Within r²SCAN, orthorhombic HfCo6Zn6 [Immm] is found to have a Hf 5d PDOS per atom integrated over occupied states of 3.5, a centroid of the occupied Hf 5d PDOS (EF = 0) of -2.58 eV, a Co 3d PDOS per atom integrated over occupied states of 7.9, a centroid of the occupied Co 3d PDOS (EF = 0) of -2.62 eV, a Zn 3d PDOS per atom integrated over occupied states of 10 and a centroid of the occupied Zn 3d PDOS (EF = 0) of -7.54 eV.
Within r²SCAN, tetragonal Mg2IrIn [I-4m2] is found to have an absorption cross section per particle volume (C_abs/V) for a small sphere immersed in water, 400 to 700 nm of 12 μm²/μm³ and an absorption cross section per particle volume (C_abs/V) for a small sphere immersed in water, 700 to 1350 nm of 7.9 μm²/μm³.
Within r2SCAN+rVV10 shifted to the HSE06 gap, monoclinic C17H10F5FeNO [P2_1] is found to have a photon energy hν at the 1 per micron onset of direct absorption of 3.26 eV, a theoretical onset energy in excess of the band gap Eg of 0.02 eV, a photon energy hν at the 10 per micron onset of direct absorption of 3.30 eV, an α at 589 nm (direct transitions only) of 0.00 per μm and a theoretical maximum power conversion efficiency of a 0.5 μm thick solar cell from direct absorption of 2.2 %.
Within r²SCAN, tetragonal Zn4Al5 [I4/mmm] is found to have a DOS at the Fermi level of 0.35 per eV per atom.
Within r²SCAN, rhombohedral ordered CaHg0.75Cd0.25 [R-3m] is found to have a Bader volume averaged over Ca sites of 15.2 Å³, a Bader volume averaged over Hg sites of 39.0 Å³ and a Bader volume averaged over Cd sites of 36.2 Å³.
Within r²SCAN, Y2W2C3 [C2/m] is found to have an Y 4d partial density of states at the Fermi level per eV per Y atom of 0.23, a W 5d partial density of states at the Fermi level per eV per W atom of 0.33 and a C 2p partial density of states at the Fermi level per eV per C atom of 0.073.
orthorhombic LaSbO2Se [Cmcm] was studied in r²SCAN, where its average La Bader charge equals 2.04 e, its average Sb Bader charge equals 1.84 e, its average O Bader charge equals -1.33 e and its average Se Bader charge equals -1.22 e.
hexagonal La3Ag3Au2 [P-62m] was studied in r²SCAN, where its incompressibility equals 67 GPa.